Computed values

At the r²SCAN level, the (110) surface of CaF2 in Fm-3m (C1 fluorite lattice cleaved at a 1.92 Å interlayer gap, 15.4 Å slab relaxed with 1×1 in-plane periodicity, Ca and F in the outer layer of each face, for F located 1.95 Å below the highest surface atom) shows a z − z_bulk (z along the outward surface normal) of -0.02 Å, an in-plane displacement from the bulk position of 0.01 Å, a Bader effective charge Q of -0.84 e and a d_min(F-Ca) of 2.245 Å.
According to PBEsol, the [1-10]-oriented step edge on the (110) face of AlNi in Pm-3m (unreconstructed single-layer step, vicinal (5 5 -1) surface, terrace width 14.3 Å, second most stable edge termination in PBEsol at mid-range chemical potentials, lowest-coordinated atom Ni (CN 7), deficit of 0.5 Al atoms per period relative to bulk and terraces, for the Al atom with CN 9 (cutoff 2.98 Å)) has an outward displacement from the bulk position normal to the vicinal surface of 0.01 Å and a mean signed deviation of bond lengths from their bulk values of 0.0 %.
At the PBEsol level, the step along [01-1] (that of faces tilted towards (111)) on the (211) surface of Mo in Im-3m (unreconstructed, one layer high, from the vicinal (322) surface with terraces 9.0 Å wide, for the Mo atom with 7 neighbours within 3.25 Å) shows an outward displacement from the bulk position normal to the vicinal surface of -0.27 Å, a mean signed deviation of bond lengths from their bulk values of -4.6 % and a centre of the occupied d band (εd − EF) of -2.12 eV.
At the PBEsol level, the step along [3-31] on the (110) surface of MoSi2 (C11b structure, unreconstructed, one layer high, from the vicinal (3 2 -3) surface with terraces 5.6 Å wide, mean over the Si atoms with 9 neighbours within 3.13 Å) shows an outward displacement from the bulk position normal to the vicinal surface of 0.11 Å and a mean signed deviation of bond lengths from their bulk values of 0.7 %.
According to r²SCAN, the (01-12) surface of Ru in P63/mmc (15.8 Å slab, relaxed in the 1×1 cell, cut between atomic planes 0.53 Å apart, for the Ru atom 2.46 Å below the outermost atom) has a z − z_bulk (z along the outward surface normal) of 0.02 Å, an in-plane displacement from the bulk position of 0.01 Å, a Bader effective charge Q of 0.09 e and a nearest-neighbor Ru-Ru distance of 2.477 Å.
At the PBEsol level, the A step (close-packed, with a square microfacet) on the (111) surface of Al3Sc (L12 structure, unreconstructed, one layer high, from the vicinal (112) surface with terraces 6.7 Å wide, lowest-energy edge termination in PBEsol at midway chemical potentials, whose least coordinated atom is Sc with 7 neighbours, with 0.33 more Sc atoms per period than the crystal and its terraces would have, for the Sc atom with 7 neighbours within 3.46 Å) shows an outward displacement from the bulk position normal to the vicinal surface of -0.03 Å, a mean signed deviation of bond lengths from their bulk values of -0.5 % and a centre of the occupied d band (εd − EF) of -1.26 eV.
According to PBEsol, the close-packed B-type step (triangular microfacet) on the (111) surface of NiSi2 (fluorite structure, unreconstructed, terrace ending in a whole Si-Ni-Si layer, one layer high, from the vicinal (553) surface with terraces 14.3 Å wide, lowest-energy edge termination in PBEsol at midway chemical potentials, whose least coordinated atom is Ni with 6 neighbours, stoichiometric, mean over the Ni atoms with 7 neighbours within 2.80 Å) has an outward displacement from the bulk position normal to the vicinal surface of -0.01 Å, a mean signed deviation of bond lengths from their bulk values of -0.5 % and a centre of the occupied d band (εd − EF) of -3.31 eV.
At the PBEsol level, the non-close-packed step running along [11-2] on the (111) surface of CoSi2 (fluorite structure, unreconstructed, terrace ending in a whole Si-Co-Si layer, one layer high, from the vicinal (375) surface with terraces 9.4 Å wide, second lowest-energy edge termination in PBEsol at midway chemical potentials, whose least coordinated atom is Si with 5 neighbours, stoichiometric, for the Si atom with 8 neighbours within 2.76 Å) shows an outward displacement from the bulk position normal to the vicinal surface of 0.06 Å and a mean signed deviation of bond lengths from their bulk values of 0.6 %.
At the PBEsol level, a kink in the A-type step on the (111) surface of Cu in Fm-3m (average over 10-fold coordinated Cu atoms (neighbors within 3.03 Å) on unreconstructed vicinal (15 13 23) with 8.3 Å wide terraces and 11.4 Å between kinks) shows an outward displacement from the bulk position normal to the vicinal surface of 0.05 Å, a mean signed deviation of bond lengths from their bulk values of 0.0 % and a centre of the occupied d band (εd − EF) of -2.67 eV.
At the r²SCAN level, the (10-11) surface of Al2O3 in R-3c (corundum structure, 15.7 Å thick slab, relaxed (1×1) surface cell, cleaved between planes 0.44 Å apart, O-terminated on both sides, topmost O atom) shows a z − z_bulk (z along the outward surface normal) of 0.13 Å, an in-plane displacement from the bulk position of 0.32 Å, a Bader effective charge Q of -1.61 e and a d_min(O-Al) of 1.705 Å.
At the PBEsol level, the [1-10]-oriented step edge on the (110) face of AlRu in Pm-3m (unreconstructed single-layer step, vicinal (2 2 -1) surface, terrace width 6.0 Å, second most stable edge termination in PBEsol at mid-range chemical potentials, lowest-coordinated atom Ru (CN 7), deficit of 0.5 Al atoms per period relative to bulk and terraces, for the Ru atom with CN 10 (cutoff 3.09 Å)) shows an outward displacement from the bulk position normal to the vicinal surface of -0.05 Å, a mean signed deviation of bond lengths from their bulk values of -1.9 % and a centre of the occupied d band (εd − EF) of -2.05 eV.
According to r²SCAN, the (11-20) surface of Si3N4 in P63/m (β-Si3N4-type structure, 19.0 Å slab, relaxed in the 1×1 cell, a cut that shares one atomic plane's atoms between the two sides, with N outermost on both sides, for the N atom 0.89 Å below the outermost atom) has a z − z_bulk (z along the outward surface normal) of -0.10 Å, an in-plane displacement from the bulk position of 0.51 Å, a Bader effective charge Q of -2.29 e and a d_min(N-Si) of 1.789 Å.
At the PBEsol level, the A step (close-packed, with a square microfacet) on the (111) surface of Ir in Fm-3m (unreconstructed, one layer high, from the vicinal (557) surface with terraces 13.3 Å wide, mean over the Ir atoms with 9 neighbours within 3.25 Å) shows an outward displacement from the bulk position normal to the vicinal surface of -0.08 Å, a mean signed deviation of bond lengths from their bulk values of -0.8 % and a centre of the occupied d band (εd − EF) of -3.19 eV.
At the r²SCAN level, the (211) surface of BaF2 in Fm-3m (fluorite structure, 16.4 Å thick slab, relaxed (1×1) surface cell, cleaved between atomic planes 1.26 Å apart, Ba/F-terminated on both sides, Ba atom 0.95 Å below the topmost atom) shows a z − z_bulk (z along the outward surface normal) of 0.07 Å, an in-plane displacement from the bulk position of 0.20 Å, a Bader effective charge Q of 1.71 e and a d_min(Ba-F) of 2.509 Å.
At the r²SCAN level, the (210) surface of Si in Fd-3m (18.2 Å slab, relaxed in the 1×1 cell, cut between atomic planes 0.61 Å apart, for the Si atom 2.24 Å below the outermost atom) shows a z − z_bulk (z along the outward surface normal) of 0.06 Å, an in-plane displacement from the bulk position of 0.06 Å, a Bader effective charge Q of -0.01 e and a nearest-neighbor Si-Si distance of 2.349 Å.
At the PBEsol level, the [1-11]-oriented step edge on the (110) face of Si2W (C11b structure, unreconstructed, one layer high, from the vicinal (3 2 -1) surface with terraces 9.8 Å wide, third lowest-energy edge termination in PBEsol at midway chemical potentials, whose least coordinated atom is W with 5 neighbours, with 1 fewer Si atom per period than the crystal and its terraces would have, for the Si atom with 7 neighbours within 3.13 Å) shows an outward displacement from the bulk position normal to the vicinal surface of -0.03 Å and a mean signed deviation of bond lengths from their bulk values of -0.1 %.
At the PBEsol level, the step along [011] on the (100) surface of Pb in Fm-3m (unreconstructed, one layer high, from the vicinal (9 -1 1) surface with terraces 15.7 Å wide, for the Pb atom with 10 neighbours within 4.18 Å) shows an outward displacement from the bulk position normal to the vicinal surface of 0.06 Å and a mean signed deviation of bond lengths from their bulk values of -0.3 %.
According to r²SCAN, the (101) surface of Pt2Si in I4/mmm (16.4 Å slab, relaxed in the 1×1 cell, cut between atomic planes 1.64 Å apart, with Pt outermost on both sides, for the outermost Pt atom) has a z − z_bulk (z along the outward surface normal) of -0.25 Å, an in-plane displacement from the bulk position of 0.29 Å, a Bader effective charge Q of -0.94 e and a d_min(Pt-Si) of 2.37 Å.
According to r²SCAN, the (01-12) surface of CSi in P63mc (4H polytype, 16.5 Å slab, relaxed in the 1×1 cell, a cut that shares one atomic plane's atoms between the two sides, with C outermost on both sides, on one of the slab's two faces, for the C atom 0.49 Å below the outermost atom) (remark: may depend on the slab's thickness) has a z − z_bulk (z along the outward surface normal) of -0.12 Å, an in-plane displacement from the bulk position of 0.09 Å, a Bader effective charge Q of -2.47 e, a d_min(C-Si) of 1.718 Å and a local magnetic moment of 0.00 Bohr magnetons.
At the PBEsol level, the [011]-oriented step edge on the (100) face of Rh in Fm-3m (Rh atom coordinated by 10 atoms within 3.20 Å, non-reconstructed (11 -1 1) vicinal with single-height steps separating terraces of width 14.7 Å) shows an outward displacement from the bulk position normal to the vicinal surface of 0.04 Å, a mean signed deviation of bond lengths from their bulk values of -0.3 % and a centre of the occupied d band (εd − EF) of -2.73 eV.
According to r²SCAN, the (001) surface of HfSi2 in Cmcm (C49 structure, axes c < a < b, 18.2 Å slab, relaxed in the 1×1 cell, cut between atomic planes 1.82 Å apart, with Hf and Si outermost on both sides, for the Si atom 0.20 Å below the outermost atom) has a z − z_bulk (z along the outward surface normal) of -0.06 Å, an in-plane displacement from the bulk position of 0.03 Å, a Bader effective charge Q of -0.59 e and a nearest-neighbor Si-Si distance of 2.483 Å.
According to PBEsol, the [1-11]-oriented step edge on the (110) face of Ta in Im-3m (vicinal (4 3 -1), 9.4 Å terraces, step height 1 ML, no reconstruction, avg. over Ta sites with CN = 10 for r_cut = 3.41 Å) has an outward displacement from the bulk position normal to the vicinal surface of -0.08 Å, a mean signed deviation of bond lengths from their bulk values of -1.4 % and a centre of the occupied d band (εd − EF) of -1.58 eV.
According to r²SCAN, the (100) surface of O2Ti in P42/mnm (structure type: rutile, slab thickness: 18.4 Å, surface cell: 1×1 (relaxed), atomic plane spacing at cut: 0.50 Å, termination: O (both sides), atom: O, depth below outermost atom: 2.35 Å) has a z − z_bulk (z along the outward surface normal) of -0.01 Å, an in-plane displacement from the bulk position of 0.09 Å, a Bader effective charge Q of -1.18 e and a d_min(O-Ti) of 1.828 Å.
At the r²SCAN level, the (001) surface of Ga2O3 in C2/m (β-gallia-type structure, axes b < c < a, β = 104°, 17.0 Å slab, relaxed in the 1×1 cell, cut between atomic planes 0.71 Å apart, with O outermost on both sides, for the Ga atom 0.87 Å below the outermost atom) (remark: may depend on the slab's thickness) shows a z − z_bulk (z along the outward surface normal) of -0.29 Å, an in-plane displacement from the bulk position of 0.15 Å, a Bader effective charge Q of 1.91 e and a d_min(Ga-O) of 1.789 Å.
At the r²SCAN level, the (110) surface of PbS in Fm-3m (16.9 Å thick slab, relaxed (1×1) surface cell, cleaved between planes 2.11 Å apart, both surfaces terminated by Pb and S, Pb atom 1.94 Å below the topmost atom) (remark: may depend on the slab's thickness) shows a z − z_bulk (z along the outward surface normal) of 0.10 Å, an in-plane displacement from the bulk position of 0.30 Å, a Bader effective charge Q of 1.04 e and a d_min(Pb-S) of 2.782 Å.
According to r²SCAN, the (110) surface of Si2Ti in Fddd (titanium atom 0.74 Å under the top atom of a C54-type slab, bulk axes c > a > b, 16.5 Å thick, cut across an interlayer gap of 0.72 Å, silicon-terminated on both sides, geometry optimized in a (1×1) cell) (remark: r2SCAN probably overstates the clean faces' magnetism) has a z − z_bulk (z along the outward surface normal) of 0.00 Å, an in-plane displacement from the bulk position of 0.10 Å, a Bader effective charge Q of 1.22 e and a d_min(Ti-Si) of 2.505 Å.
At the r²SCAN level, the (211) surface of NTi in Fm-3m (15.5 Å thick slab, relaxed (1×1) surface cell, cleaved between planes 0.86 Å apart, both surfaces terminated by Ti and N, Ti atom 0.62 Å below the topmost atom) (remark: r2SCAN probably overstates the clean faces' magnetism) shows a z − z_bulk (z along the outward surface normal) of 0.06 Å, an in-plane displacement from the bulk position of 0.16 Å, a Bader effective charge Q of 1.73 e, a d_min(Ti-N) of 1.89 Å and a local magnetic moment of 0.02 Bohr magnetons.
According to PBEsol, the [1-10]-oriented step edge on the (110) face of W in Im-3m (W atom coordinated by 13 atoms within 3.28 Å, non-reconstructed (9 9 -2) vicinal with single-height steps separating terraces of width 14.2 Å) has an outward displacement from the bulk position normal to the vicinal surface of 0.09 Å, a mean signed deviation of bond lengths from their bulk values of -0.4 % and a centre of the occupied d band (εd − EF) of -2.81 eV.
According to r²SCAN, the (311) surface of CTi in Fm-3m (relaxed 1×1 slab with C and Ti terminations, thickness 15.7 Å, interlayer spacing at the cut 0.65 Å, Ti-terminated surface, C at a depth of 0.44 Å from the outermost atom) (remark: may depend on the slab's thickness; r2SCAN probably overstates the clean faces' magnetism) has a z − z_bulk (z along the outward surface normal) of 0.05 Å, an in-plane displacement from the bulk position of 0.02 Å, a Bader effective charge Q of -1.83 e, a d_min(C-Ti) of 2.029 Å and a local magnetic moment of 0.04 Bohr magnetons.
At the r²SCAN level, the (10-10) surface of ZnO in P63mc (wurtzite structure, 19.6 Å slab, relaxed in the 1×1 cell, cut between atomic planes 1.87 Å apart, with Zn and O outermost on both sides, for the outermost O atom) shows a z − z_bulk (z along the outward surface normal) of -0.02 Å, an in-plane displacement from the bulk position of 0.05 Å, a Bader effective charge Q of -1.22 e and a d_min(O-Zn) of 1.845 Å.